Q: What does r2SCAN+U+rVV10 give for the rubidium chromium vanadium chloride Rb<sub>2</sub>CrVCl<sub>6</sub> (C2/m, No. 12)?
A: The heat of formation is -1.84 eV per atom.

Task: estimate the r2SCAN result for Ni4Sn7As6 (R-3).
Answer: calculated band gap E<sub>g</sub> 0.00 eV

Task: estimate the r2SCAN result for Ta2Re2Si (P-3m1).
Answer: net magnetic moment μ 0.00 μB/atom

Task: estimate the r2SCAN result for Ta4Ga3C3 (P-3m1).
Answer: net magnetic moment μ 0.00 μB/atom

Q: What does r2SCAN+rVV10 give for the rubidium palladium uranium oxide Rb<sub>2</sub>PdUO<sub>5</sub> (P4/mmm, No. 123)?
A: The heat of formation is -2.32 eV per atom.

Task: estimate the r2SCAN+rVV10 result for NaFe4S4 (Cmmm).
Answer: site magnetic moment (max.) 3.06 Bohr magnetons, J<sub>s</sub> 0.00 T and magnetic energy difference ΔE = E<sub>other</sub> − E<sub>FM</sub> (lowest-energy other order) -160 meV per magnetic atom

Task: estimate the r2SCAN0 result for elpasolite Rb2NaYF6 (Fm-3m).
Answer: calculated smallest direct band-gap energy E<sub>g</sub>,dir 10.19 eV, crystal density 3.87 g cm⁻³ and decomposition energy ΔE<sub>d</sub> (compound minus competing phases) 6 meV atom⁻¹

Task: estimate the HSE06 result for InF3 (R-3c).
Answer: calculated smallest direct band-gap energy E<sub>g</sub>,dir 6.51 eV
When it is measured, the band gap is 8.2 eV.

Task: estimate the r2SCAN result for Cr3Ti3O8 (R-3m).
Answer: crystal density 4.61 g cm⁻³, decomposition energy ΔE<sub>d</sub> (compound minus competing phases) 142 meV atom⁻¹, cohesive energy 5.95 eV per atom and total DOS at the Fermi energy 0.39 per eV per atom

Q: What does r2SCAN give for β-MnS (F-43m)?
A: The site magnetic moment (max.) is 4.12 Bohr magnetons, the J<sub>s</sub> is 0.00 T and the magnetic energy difference ΔE = E<sub>other</sub> − E<sub>FM</sub> (lowest-energy other order) is -195.2 meV per magnetic atom.
Experimentally, MnS (F-43m) has an ordered moment of 5 μB (β, zinc blende, for Mn).

Task: estimate the r2SCAN result for the tantalum manganese iron arsenide Ta<sub>3</sub>Mn<sub>2</sub>Fe<sub>2</sub>As (P4mm, No. 99).
Answer: heat of formation 0.01 eV per atom

Q: What does r2SCAN give for MnFe (Pm-3m)?
A: The site magnetic moment (max.) is 3.26 Bohr magnetons, the J<sub>s</sub> is 0.00 T, the Fermi-level spin polarization magnitude is 0.0 % and the magnetic energy difference ΔE = E<sub>other</sub> − E<sub>FM</sub> (lowest-energy other order) is -123 meV per magnetic atom.